{"compound": "the reaction MoCp(CO)2(NO)* + H* → Mo(CO)2(NO)* + CpH* on Mo(110)", "method": "harmonic transition-state theory on r2SCAN+rVV10//rev-vdW-DF2", "remark": "the same calculation in rev-vdW-DF2 missed its lab check on barriers; only an estimate, as no saddle converged", "log10(kf/s⁻¹) at 200 °C, per site at unit coverages": -23.8, "log10(kf/s⁻¹) at 300 °C, per site at unit coverages": -17.2, "log10(kf/s⁻¹) at 400 °C, per site at unit coverages": -12.5, "log10 of the backward rate constant in site⁻¹ s⁻¹ at 300 °C and unit coverages": -10.0}
{"compound": "reaction Al(acac)(CH3)* → Al(acac)* + CH3* on Ru(0001)", "system": "acac: acetylacetonate", "method": "harmonic transition-state theory on optB88-vdW//rev-vdW-DF2", "remark": "the same calculation in rev-vdW-DF2 missed its lab check on barriers", "log10(kf/s⁻¹) at 200 °C": 3.4, "log10(kf/s⁻¹) at 300 °C": 5.0, "log10(kf/s⁻¹) at 400 °C": 6.1, "log10 of the backward rate constant in site⁻¹ s⁻¹ at 300 °C and unit coverages": 8.5}